DFT results

Crystal, Case, Method, Remark, Molecular adsorption energy (negative if bound) [eV]
bare Ru(0001), "bis(ethylcyclopentadienyl)ruthenium adsorbed on a full inhibitor layer of CF3COOH (bound by CF3COOH → C2O2F3* + ½ H2; 6.3 per nm²), less one molecule per cell,, 1.57 nm² cell", rev-vdW-DF2//r²SCAN+rVV10, "not checked against measurements; the inhibitors move aside, over an unknown barrier", -0.84
clean (001) surface of C54-type TiSi2, "bis(dimethylamino)dimethylsilane adsorbed, surface cell area 1.57 nm²", rev-vdW-DF2//r²SCAN+rVV10, not checked against measurements; the slab has a lower form, -1.21
bare Cu(111), "tetrakis(dimethylamido)molybdenum adsorbed, 0.88 nm² cell", optB88-vdW//r²SCAN+rVV10, not checked against measurements; crowded by its periodic images, -1.40
amorphous SiO2 with 4.1 OH per nm², "tetrakis(ethylmethylamido)hafnium adsorbed on a full inhibitor layer of trimethoxy(propyl)silane (bound by Si(nPr)(OMe)3 + H* → SiC5H13O2* + CH4O; 2.8 per nm²), less one molecule per cell,, 1.45 nm² cell", optB88-vdW//r²SCAN+rVV10, not checked against measurements; crowded by its periodic images; one patch of a glass that a learned potential made; the slab has a lower form, -1.64